First-principles data

We ran r2SCAN meta-GGA on Sc3Ru2Rh (space group P4/mmm) and found that its calculated band gap is 0.0 eV. We ran r2SCAN+rVV10 on Be1 Cr1 Rb1 Te3 (space group Cmcm) and found that its calculated band gap is 0.0 eV.